Computed values

- monoclinic PbSn5Se5S in Cm, No. 8: PET-MAD-S 1.6 (machine-learned potential) shear modulus (Hill average) 16.85 GPa, Young's modulus (Hill average) 42.69 GPa, highest zone-centre vibration of the computed cell 177.6 cm⁻¹, Poisson's ratio (Hill average) 0.267, longitudinal speed of sound in a polycrystal 2.951 km/s, transverse speed of sound in a polycrystal 1.665 km/s
- Cs4CdHgTe4 in I222: DFT-PBEsol formation energy -0.8 eV/atom
- trigonal Ag3ZnAl6 in P-3m1, No. 164, (10-10) slab, 5.1 Å thick: DFT-PBEsol density of states within about 0.2 eV of the Fermi level 0.349 states/eV per atom
- LaNi4In6 in I-42m: DFT-PBEsol (remark: without LO-TO splitting) highest zone-center phonon frequency 252 cm-1
- monoclinic KInP in C2/m, No. 12, neutral In-site vacancy, 36-atom cell, μ_i = μ_i(pure element): DFT-PBEsol formation energy 2.5 eV
- cubic LiNbOsSn in F-43m, No. 216, (110) slab, 6.7 Å thick: DFT-r2SCAN mean distance to the nearest neighbour 2.657 Å, distance between the film's outermost nuclei 6.269 Å, shortest distance between two atoms 2.607 Å
- rhombohedral MoS2, As on the Mo site, substitution level 1/16: rVV10 substitution energy 5.0 eV
- BaMgAu2Ga in I-4m2: DFT-PBEsol formation energy -0.6 eV/atom
- FeRh2Al3 in P4/mmm, (110) surface, 4.1 Å film: PBEsol+SOC calculated band gap 0.0 eV
- orthorhombic SrRhZn in Pnma, No. 62, (010) slab, 9.0 Å thick: r2SCAN+D3(BJ)-ATM density of states within about 0.2 eV of the Fermi level 0.393 states/eV per atom
- tetragonal TaWMo6 in P4/mmm, No. 123, neutral Mo-site vacancy (site 1 of 3), 32-atom cell, μ_i = μ_i(pure element): PET-MAD-S 1.6 (machine-learned potential) formation energy 3.6 eV
- Ta2VFe in Fm-3m, (110) surface, 4.3 Å film: MACE-MPA-0 (machine-learned potential) surface energy 2.2 J/m2
- tetragonal HfRh4Zn2Ga in P4/mmm, No. 123: vdW-DF2 density of states within about 0.4 eV of the Fermi level 0.245 states/eV per atom
- rhombohedral Cd4ZnS4Te in R3m, No. 160, (11-20) slab, 6.2 Å thick: r2SCAN+D3(BJ) ionization energy 5.9 eV
- Ca3InNSb2 in Immm, neutral In vacancy, 35-atom cell, from the pure elements: PET-OMAD-S (machine-learned potential) formation energy 1.8 eV
- tetragonal TlCuF3 in I4/mcm, No. 140, (100) slab, 8.9 Å thick: DFT-PBEsol density of states within about 0.2 eV of the Fermi level 0.264 states/eV per atom
- orthorhombic BaCaGe in Pnma, No. 62, (100) slab, 17.0 Å thick: DFT-r2SCAN mean distance to the nearest neighbour 3.128 Å, distance between the film's outermost nuclei 16.07 Å, shortest distance between two atoms 2.877 Å
- cubic Ba2YbReO6 in Fm-3m, No. 225, neutral Yb-site vacancy, 40-atom cell, μ_i = μ_i(pure element): DFT-HSE06 (remark: doubtful: it includes the strain energy of another functional's geometry) formation energy 3.1 eV
- monoclinic Cs3KAg2Sb2 in Pm, No. 6, Hg on the Ag site, substitution level 1/8: SOGGA (remark: doubtful) net spin moment of the cell 0.241 μB, largest spin moment on one atom 0.023 μB
- tetragonal Pd5Cu2Sb in I4/mmm, No. 139, (100) slab, 6.1 Å thick: r2SCAN+SOC (remark: doubtful: it includes the strain energy of another functional's geometry) surface energy 1.5 J/m2
- monoclinic Cd2SnPbAs2Sb2 in C2, No. 5: DFT-PBEsol formation energy 0.0 eV/atom
- monoclinic Ba3Mg2In7 in C2/m, No. 12, neutral Mg-site vacancy, 36-atom cell, μ_i = μ_i(pure element): DFT-PBEsol formation energy 0.6 eV
- LaNiAgSi2 in P4/nmm: PBEsol+DMFT largest lasting moment of a d shell in the paramagnet 0.030 μB, largest instantaneous moment of a d shell 0.997 μB, mass enhancement of the quasiparticles 1.055
- RhBiS in P213, Sb substituting for Bi, 1 in 8: DFT-r2SCAN lattice constant a 6.171 Å, mean distance from the doped site to its 4 nearest neighbours 2.597 Å, change in volume per atom -0.659 %
- cubic Fe2Al3Si in Fd-3m, No. 227: r2SCAN+rVV10 formation energy -0.3 eV/atom
- tetragonal MgCd4S5 in I-4m2, No. 119: DFT-PBEsol bulk modulus 60 GPa
- hexagonal TaNb3Zn12 in P-6m2, No. 187: DFT-HSE06 (remark: doubtful: the cell and its end members may not have kept one structure) energy of mixing from TaZn3 and NbZn3 in the P-6m2 structure 1.404 meV/atom
- orthorhombic Ta2NbMoCo2 in Fmm2, No. 42: DFT-r2SCAN density of states within about 0.4 eV of the Fermi level 0.889 states/eV per atom
- monoclinic V3Mo8 in C2/m, No. 12, (100) slab, 14.1 Å thick: DFT-r2SCAN surface energy 3.3 J/m2
- tetragonal KAuH3 in I4/mmm, No. 139, Cu on the Au site (4-fold site), substitution level 1/8: DFT-PBEsol lattice constant a 5.620 Å, lattice constant c 8.278 Å, mean distance from the doped site to its 4 nearest neighbours 1.558 Å, change in volume per atom -1.736 %
- tetragonal MoPt3Cu2 in P4/mmm, No. 123, (101) slab, 10.7 Å thick: vdW-DF (remark: doubtful: it includes the strain energy of another functional's geometry) surface energy 1.8 J/m2
- Mg14YSc in P4/mmm, In substituting for Mg (next to 8 Mg), 3.57% In: DFT-r2SCAN density of states within about 0.4 eV of the Fermi level 0.494 states/eV per atom